{"formula": "the reaction Ru(CH2CHCHCH2)(PhEt)* → Ru(CH2CHCHCH2)* + PhEt* on Ru(0001) precovered with 7.5 NH per nm²", "case": "1.59 nm² cell, PhEt: ethylbenzene", "xc": "rev-vdW-DF2", "remark": "this method missed its lab check on clean surfaces' barriers; the saddle is mainly another motion than the bond's breaking", "activation barrier from the adsorbed reactant [eV]": 0.46, "energy of the transition state relative to the gas-phase reactant [eV]": -0.63, "energy of the transition state less that on the clean surface, both relative to the gas [eV]": 2.64}
{"formula": "reaction Ti(N(CH3)2)2(HCl)(NH2)* → Ti(N(CH3)2)2(NH2)* + HCl* on N/Ti-terminated TiN(100)", "xc": "r2SCAN+rVV10//rev-vdW-DF2", "remark": "the same calculation in rev-vdW-DF2 missed its lab check; only an estimate, as no saddle converged; a reactant or product has no intact minimum; further bonds break past the saddle", "activation barrier from the adsorbed reactant [eV]": 0.30}
{"formula": "TiF(a) → Ti(a) + F(a) dissociation step on the Al-terminated Al3Ti(110) facet", "xc": "r2SCAN+rVV10//rev-vdW-DF2", "remark": "the same calculation in rev-vdW-DF2 missed its lab check", "activation barrier from the adsorbed reactant [eV]": 1.16}
{"formula": "the reaction SiH2Cl2* → SiH2Cl* + Cl* on Si-terminated NbSi2(10-12) precovered with 5.2 I per nm²", "case": "1.53 nm² cell", "xc": "optB88-vdW//rev-vdW-DF2", "remark": "the same calculation in rev-vdW-DF2 missed its lab check on clean surfaces' barriers; the surface itself rearranges", "activation barrier from the adsorbed reactant [eV]": 1.21, "reverse activation barrier from the separately adsorbed products [eV]": 1.81, "energy of the transition state relative to the gas-phase reactant [eV]": 0.58}
{"formula": "surface reaction TiF2* → TiF* + F* on the Al-terminated γ-TiAl(110) surface", "xc": "rev-vdW-DF2", "remark": "this method missed its lab check", "activation barrier from the adsorbed reactant [eV]": 1.14}
{"formula": "the reaction MoH(NH3)Cp2* → MoH(NH2)Cp2* + H* on Mo/N-terminated β-Mo2N(001)", "xc": "rev-vdW-DF2", "remark": "this method missed its lab check", "activation barrier from the adsorbed reactant [eV]": 1.20}
{"formula": "SiCl3I* → SiCl3* + I* on the Si-terminated NiSi2(111) surface", "xc": "rev-vdW-DF2", "remark": "this method missed its lab check", "activation barrier from the adsorbed reactant [eV]": 0.42, "energy of the transition state relative to the gas-phase reactant [eV]": -0.07}
{"formula": "reaction Al(CH3)(Cp)* → Al(CH3)* + (Cp)* on Al/Ir-terminated IrAl(110)", "xc": "rev-vdW-DF2", "remark": "this method missed its lab check", "activation barrier from the adsorbed reactant [eV]": 0.42}
{"formula": "NH3(ads) → NH2(ads) + H(ads) on the Ni(111) surface", "xc": "r2SCAN+rVV10//rev-vdW-DF2", "remark": "the same calculation in rev-vdW-DF2 missed its lab check", "activation barrier from the adsorbed reactant [eV]": 1.28, "energy of the transition state relative to the gas-phase reactant [eV]": 0.23}
{"formula": "reaction cyclo[C(CH3)CH2CH2CHCH]* → MeCpH* + H* on Rh(211)", "case": "MeCpH: 1-methylcyclopentadiene", "xc": "RPBE//rev-vdW-DF2", "activation barrier from the adsorbed reactant [eV]": 0.34}
{"formula": "reaction Al(acac)(CH3)* → Al(CH3)* + acac* on Mo(110)", "case": "acac: acetylacetonate", "xc": "optB88-vdW//rev-vdW-DF2", "remark": "the same calculation in rev-vdW-DF2 missed its lab check; DFT didn't follow the whole path", "activation barrier from the adsorbed reactant [eV]": 0.59}
{"formula": "reaction Si(CH3)2(N(C(CH3)(NCH3))(CH3))* → Si(CH3)(N(C(CH3)(NCH3))(CH3))* + CH3* on Ir(111)", "xc": "r2SCAN+rVV10//rev-vdW-DF2", "remark": "the same calculation in rev-vdW-DF2 missed its lab check; only an estimate, as no saddle converged", "activation barrier from the adsorbed reactant [eV]": 0.38}
{"formula": "the reaction (MeCp)* → cyclo[C(CH2)CHCHCHCH]* + H* on Sc/Si-terminated ScSi(010) (axes c < a < b)", "xc": "RPBE//rev-vdW-DF2", "activation barrier from the adsorbed reactant [eV]": 1.08}
{"formula": "fragmentation of surface-bound SiH2N(C(CH3)(NCH(CH3)2))(CH(CH3)2) into the adsorbates N,N'-diisopropylacetamidinate and SiH2 on the cobalt/silicon-terminated (100) face of CoSi", "case": "iPr-amd: N,N'-diisopropylacetamidinate", "xc": "r2SCAN+rVV10//rev-vdW-DF2", "remark": "the same calculation in rev-vdW-DF2 missed its lab check; the slab's lower magnetic state isn't used", "activation barrier from the adsorbed reactant [eV]": 0.06}
{"formula": "SiH3SiH2_ad → SiH3_ad + SiH2_ad on ZrSi2(021) (Si-term., c < a < b)", "xc": "optB88-vdW//rev-vdW-DF2", "remark": "the same calculation in rev-vdW-DF2 missed its lab check", "activation barrier from the adsorbed reactant [eV]": 0.54}
{"formula": "reaction CO2* → CO* + O* on Si-terminated CoSi2(111) precovered with 3.6 CO per nm²", "case": "supercell area of 1.12 nm²", "xc": "RPBE//rev-vdW-DF2", "activation barrier from the adsorbed reactant [eV]": 0.70, "reverse activation barrier from the separately adsorbed products [eV]": 0.34, "energy of the transition state less that on the clean surface, both relative to the gas [eV]": -0.05}